Calculated properties

WTaAl6 in C2/m by DFT-r2SCAN -> ⟨d⟩ from the W site to its 12 NNs 2.779 Å